Simulation summary

gaseous WSF3, name: trifluorosulfidotungsten by ωB97M-V//ωB97X-D3(BJ) (remark: spin-contaminated) => change in the anion's energy on relaxing from the neutral's geometry -0.81 eV
MoO2Br2 + SiH3N(CH3)2 → MoO2(N(CH3)2)Br + SiH3Br metathesis in the gas phase by PBE0-D3(BJ)//ωB97X-D3(BJ) (remark: not checked against measurements) => reaction enthalpy at 298 K -27.7 kJ/mol
amorphous In-Zn oxide (In:Zn = 1:3), O atom (bonded to 1 In and 3 Zn; 2.80 Å from the defect) at interstitial H (charge -1; as H on metal; nearest metals In at 2.0 Å, In at 2.1 Å, Zn at 2.4 Å, Zn at 2.6 Å and Zn at 2.7 Å) by r2SCAN (remark: such values missed their lab check; a learned potential made the glass; usually not the lowest form at this charge) => quadrupole coupling C_Q of ¹⁷O -0.89 MHz, field-gradient asymmetry η 0.86
clean TiN(100), reaction InMe3 → InMe2* + Me* (InMe3 = trimethylindium), in-plane cell area 1.16 nm² by RPBE//r2SCAN+rVV10 (remark: not checked against measurements) => reaction energy (from the separated reactants to the adsorbed products, with the surface annealed) 0.52 eV
aqueous [Ru(C6H6O7)(H2O)4]⁺, octahedral, doublet, ligand bound by 1 alcohol O and 1 carboxyl O, protonated at carboxyl O ×2; ligand, in any protonation state: citrate by ωB97M-V/SMD//B3LYP-D4 with 12 explicit outer waters => total intrinsic atomic orbital charge on the outer waters 0.50 e
the sixth intermediate in the aqueous oxidation of the Si-Sn bond of SiF3-SnH3 (a cluster model of SiGeSn) by HO2⁻, 3 further explicit waters, etchant at 1 mol/L, multistep oxidation; at this point: adduct by B3LYP-D4/C-PCM => Si-Sn distance (bond to the leaving group) 2.654 Å
otherwise unpassivated Si(001)-2×1 surface, band of the Ge-H stretch of GeH bonded to Ge and two Si (2 modes per cell) at the reacting site before the step H* + H* → H2(g) (at the two atoms of one dimer (Ge-H and Ge-H)), 2.4 nm² per periodic cell by PBEsol => mean length of the stretching bonds 1.546 Å
bare RuAl(110), surface Ru atom (bonded to 6 Al and 4 Ru, and to Mg of the adsorbate; level with the adsorbate-free surface's top heavy atom; one of 2 alike) beside reacted MgCp2 (split into C5H5Mg (on Al and Ru) and C5H5 (on Ru)), coverage 1.00 per nm² by PBEsol ΔSCF on r2SCAN+rVV10 geometries (remark: its lab check passed, but had no case like this; its calibration, in a metal, may not carry over; other products may be lower) => core-level Ru 3d5/2 binding energy (from the Fermi level, calibrated to one measured line) 278.55 eV
gaseous TeF2⁺, doublet, cation of: tellurium difluoride by ωB97X-D3(BJ) => Te-F distance (center to ligand) 1.824 Å, F-Te-F angle 96 degrees
indium-doped 4H-SiC (P6_3mc) containing 1.0×10²¹ cm⁻³ of substitutional In_C (2.08% of that sublattice), neutral dopants periodically arranged on hexagonal sites (4 Si neighbors, symmetry 3m), undoped lattice constants from r2SCAN, SOC omitted by LAK on r2SCAN geometries (remark: not checked against measurements; another form is close in energy, and other methods may prefer it) => computed mean energy of the lowest minority-spin impurity band in the gap (above the valence band edge) 1.41 eV, computed bottom of the lowest minority-spin impurity band in the gap (above the valence band edge) 1.36 eV, computed top of the lowest minority-spin impurity band in the gap (above the valence band edge) 1.43 eV, filling of the lowest minority-spin impurity band in the gap 100 %, share on In of the lowest minority-spin impurity band in the gap 31 %, share on In's neighbors of the lowest minority-spin impurity band in the gap 27 %
the reaction COH* → OH* + C* on Mo(321) by rev-vdW-DF2 (remark: this method missed its lab check) => activation barrier from the adsorbed reactant 0.31 eV
dissociation of adsorbed SiCl3F into adsorbed SiCl2F and an adsorbed Cl atom on Ni-terminated δ-Ni2Si(100) (axes b < a < c) by optB88-vdW//rev-vdW-DF2 (remark: not checked against measurements) => reaction energy (each species adsorbed separately) -1.03 eV